Calculated properties

formula	space group	functional	remark	B/G ratio	P-wave velocity VP [km/s]	transverse wave speed cT [km/s]	average speed of sound [km/s]	Debye temperature [K]	κ_min [W m-1 K-1]
Na3Ga(HPO4)(PO4)(OH)	C2/m	DFT (r2SCAN)	-	2.00	5.99	3.28	3.66	486	1.4
Mg3Cu8Sn	R3m	DFT (r2SCAN)	metallic, and in good metals electrons carry most of the heat	2.47	4.96	2.55	2.85	351	0.96
Li2SO4	Cmcm	DFT (r2SCAN)	-	1.82	6.35	3.57	3.98	555	1.7
CsCe2Br7	Pnma	r²SCAN+U	-	2.43	2.20	1.13	1.27	113	0.22
YNiGa3Ge	I4mm	DFT (r2SCAN)	metallic, and in good metals electrons carry most of the heat	2.09	4.71	2.55	2.84	327	0.81
LaScSi	I4/mmm	DFT (r2SCAN)	metallic, and in good metals electrons carry most of the heat	1.51	5.18	3.07	3.40	343	0.72
Ta2NbAu2	I4/mmm	DFT (r2SCAN)	metallic, and in good metals electrons carry most of the heat	2.88	4.31	2.10	2.36	270	0.70
chalcopyrite MgSiAs2	-	DFT (r2SCAN)	-	2.03	5.50	3.00	3.34	348	0.78
BaSrMgIn	F-43m	DFT (r2SCAN)	metallic, and in good metals electrons carry most of the heat	1.63	3.22	1.87	2.07	185	0.35
NbFeGa	P-62m	DFT (r2SCAN)	metallic, and in good metals electrons carry most of the heat	1.79	5.54	3.14	3.49	426	1.1
Sc6RuSb2	P-62m	DFT (r2SCAN)	metallic, and in good metals electrons carry most of the heat	1.92	5.20	2.89	3.21	340	0.77
C13H16AgBrN2	P-1	r²SCAN+rVV10	-	2.36	2.88	1.50	1.67	230	0.70
Hg5Re2O10	P21/c	r²SCAN+rVV10	-	3.18	2.63	1.24	1.40	161	0.43
ErCdGa	P-62m	DFT (r2SCAN)	metallic, and in good metals electrons carry most of the heat	1.38	4.13	2.51	2.77	297	0.66
HfCuAuAl	F-43m	DFT (r2SCAN)	metallic, and in good metals electrons carry most of the heat	4.69	4.08	1.66	1.88	221	0.64
TiCoGe2	Pbam	DFT (r2SCAN)	metallic, and in good metals electrons carry most of the heat	1.79	5.96	3.37	3.75	464	1.2
Sr3Ru2O9	P-1	DFT (r2SCAN)	-	1.86	4.01	2.24	2.49	309	0.82
LaAg5Al2	Immm	DFT (r2SCAN)	metallic, and in good metals electrons carry most of the heat	3.48	3.88	1.77	1.99	218	0.56
SrSb2	P21/m	r²SCAN+rVV10	-	1.74	3.35	1.92	2.13	200	0.40
La2Mo3O12	P-421m	DFT (r2SCAN)	-	2.33	4.56	2.38	2.66	297	0.73
orthorhombic Nd2NiO4	Cmce	r²SCAN+U	-	2.07	5.83	3.17	3.53	446	1.2
In3GaSb4	P-43m	r²SCAN+rVV10	-	1.95	3.77	2.08	2.32	215	0.43
Sc8RuAg2	C2/m	DFT (r2SCAN)	metallic, and in good metals electrons carry most of the heat	2.16	5.16	2.76	3.08	330	0.77
Ba4Zn3Si5	P-6m2	DFT (r2SCAN)	metallic, and in good metals electrons carry most of the heat	1.55	4.37	2.57	2.85	285	0.59
Sc2Zn3Ga3	Pmmm	DFT (r2SCAN)	metallic, and in good metals electrons carry most of the heat	1.44	5.24	3.14	3.48	407	0.99
C32H36N8O2Tl2	P-1	r²SCAN+rVV10	-	2.29	3.13	1.64	1.84	258	0.79
AgSiBO4	I-4	DFT (r2SCAN)	-	2.38	6.89	3.57	4.00	532	1.6
PuNi3-type GdFe3	R-3m	DFT (r2SCAN)	metallic, and in good metals electrons carry most of the heat	1.98	4.52	2.48	2.77	327	0.83
CaYAu2	P4/mmm	DFT (r2SCAN)	metallic, and in good metals electrons carry most of the heat	2.59	3.31	1.67	1.87	195	0.45
PdSbSe4	C2/m	r²SCAN+rVV10	metallic, and in good metals electrons carry most of the heat	3.00	3.00	1.44	1.62	168	0.40
Ca2TaPt3Si4	P-4m2	DFT (r2SCAN)	metallic, and in good metals electrons carry most of the heat	2.93	4.70	2.28	2.56	291	0.75
Ba2CaSeO6	Fm-3m	DFT (r2SCAN)	-	1.64	6.16	3.57	3.96	492	1.3